DFT results

Calculations on the reaction Ta((CH3)3CN)(N(CH3)2)* → Ta((CH3)3CN)* + N(CH3)2* on Si-terminated TaSi2(10-12) with RPBE//rev-vdW-DF2 (remark: this method puts whole depositions too far uphill) yield a reaction energy (each species adsorbed separately) of 0.60 eV. Calculations on the reaction Mo((CH3)3CN)* + O* → Mo(CH3C(CH2)(CH3)N)* + OH* on Mo(110) with r²SCAN+rVV10//rev-vdW-DF2 (remark: this method puts whole depositions too far uphill; a bond is so stretched that an adsorbate may be little more than its pieces; a ligand is bound by another atom than usual) yield a reaction energy (each species adsorbed separately) of 0.90 eV. With r²SCAN+rVV10//rev-vdW-DF2, we obtain for the reaction Rh(EtCp)* + O* → Rh* + cyclo[C(CH2CH3)(O)CHCHCHCH]* on Rh(111) (remark: this method puts whole depositions too far uphill; the slab's lower magnetic state isn't used) a reaction energy (each species adsorbed separately) of 1.28 eV. Calculations on dissociation of adsorbed Ru(CO) into Ru* and CO* on Ru(10-15) with optB88-vdW//rev-vdW-DF2 (remark: this method puts whole depositions too far uphill) yield a reaction energy (each species adsorbed separately) of -0.01 eV. With optB88-vdW//rev-vdW-DF2, we obtain for SiHCl2(a) → SiCl2(a) + H(a) on the Cu(111) facet (remark: not checked against measurements) a reaction energy (each species adsorbed separately) of -0.01 eV. Calculations on the reaction HfCl4 → HfCl3* + Cl* at a full inhibitor layer of butanethiol (bound by BuSH + OH* → C4H9S* + H2O; 3.3 per nm²) on amorphous HfO2 with 6.7 OH per nm² (1.19 nm² cell) with rev-vdW-DF2//r²SCAN+rVV10 (remark: not checked against measurements; one patch of a glass that a learned potential made) yield a reaction energy (from the separated reactants to the adsorbed products) of -0.57 eV. With r²SCAN+rVV10, we obtain for the reaction C2H5O* + H2 → EtOH + H* at a full inhibitor layer of ethanol (bound by EtOH + OH* → C2H5O* + H2O; 3.4 per nm²) on a-SiO2 (4.1 OH/nm²) (lateral cell area: 1.45 nm²) (remark: this method missed its lab check on layers' densities and losses; one patch of a glass that a learned potential made; the slab has a lower form) a reaction energy (from the separated reactants to the adsorbed products) of 0.85 eV, a reaction energy (from the separated reactants to the separated products) of 1.33 eV and a desorption energy of the gaseous product of 0.48 eV. Calculations on the reaction [C5H7O2]* + Ru(chd)(CO)3 → [C5H7O2]Ru(chd)(CO)2* + CO (Ru(chd)(CO)3 = tricarbonyl(1,3-cyclohexadiene)ruthenium) at a full inhibitor layer of acetylacetone (enol) (bound by Hacac + NH2* → C5H7O2* + NH3; 3.4 per nm²), less one molecule per cell, on a-Si3N4 surface bearing 4.3 NH2 groups and 4.3 NH groups per nm² (lateral cell area: 1.16 nm²) with r²SCAN+rVV10 (remark: not checked against measurements; its edge-sharing tetrahedra may be unusually reactive; one patch of a glass that a learned potential made; the slab has a lower form) yield a reaction energy (from the separated reactants to the adsorbed products) of 0.81 eV. Calculations on the reaction acac* + H2O2* → Hacac* + OOH* on Ir(111) (Hacac: acetylacetone (enol), acac: acetylacetonate) with rev-vdW-DF2 (remark: not checked against measurements) yield a reaction energy (each species adsorbed separately) of 0.07 eV. With rev-vdW-DF2//r²SCAN+rVV10, we obtain for the reaction MoCl5 → MoCl4* + Cl* at a full inhibitor layer of aniline (bound by aniline → C6H6N* + ½ H2; 2.0 per nm²), less one molecule per cell, on bare Co(0001) (1.47 nm² cell) (remark: not checked against measurements; its electronic state is in doubt) a reaction energy (from the separated reactants to the adsorbed products) of -4.49 eV. With RPBE//rev-vdW-DF2, we obtain for the reaction AlH(acac)* → AlH* + acac* on Al-terminated RuAl(100) (acac: acetylacetonate) (remark: this method puts whole depositions too far uphill) a reaction energy (each species adsorbed separately) of 0.99 eV. Calculations on the reaction SnH2* → Sn* + H2(g) (elimination from an adsorbed fragment; the group's H leaves with one of its own H atoms) bridging neighbouring atoms of two dimers in one row (Si and Si) on otherwise H-covered Si(001)-2×1 (2.36 nm² cell) with RPBE//r²SCAN+rVV10 (remark: not checked against measurements) yield a reaction energy (to the separated products) of -0.01 eV and a reaction energy (to the adsorbed products, before desorption) of 0.36 eV. With RPBE//rev-vdW-DF2, we obtain for decomposition of adsorbed CHCHCCHCH to adsorbed CHCHC and adsorbed C2H2 on Al-terminated θ-CuAl2(001) (remark: not checked against measurements) a reaction energy (each species adsorbed separately) of 0.57 eV. Calculations on Zn(C2H5)_ads + H_ads → Zn_ads + C2H6_ads on the (110) surface of tungsten with r²SCAN+rVV10//rev-vdW-DF2 (remark: this method puts whole depositions too far uphill) yield a reaction energy (each species adsorbed separately) of 0.24 eV. Calculations on the reaction Ti-O + H2O → Ti-OH + H-O of one molecule with one Ti-O bond in amorphous phase of TiO2 (local geometry of one bond selected for a low transition state: length 1.92 Å, Ti–O–Ti angles involving it 105° and 114°, 5 O nearest neighbours at the attacked Ti, 3 Ti at the leaving O) with r²SCAN+rVV10 (remark: this method missed its lab check on reaction energies; a learned potential made the glass; other bonds change too; the search is unsure in glasses with a metal; the attacked bond doesn't fully break) yield a reaction energy (from the free gas and the empty glass, negative if favourable) of -0.62 eV. Calculations on the reaction H* + H* → H2(g) (recombinative desorption; both atoms leave one Ge atom) with both atoms from the first of two neighbouring top atoms that aren't dimerised (GeH-H and GeH-H) on H-covered Si(001)-2×1, with its top layer of Ge (2.36 nm² slab cell) with HSE06-D3(BJ)//r²SCAN+rVV10 (remark: not checked against measurements) yield a reaction energy (to the separated products) of 0.97 eV and a reaction energy (to the adsorbed products, before desorption) of 1.11 eV.